Simulation summary

ordered In0.5Al0.125Ga0.375S0.75Se0.25, sheet by DFT (PBEsol) → hole eff. mass (directional harmonic avg.) 3.749 m0, alloy formation energy referenced to the corresponding In2Ga2S3Se and In2Al2S3Se sheets -2.814 meV/atom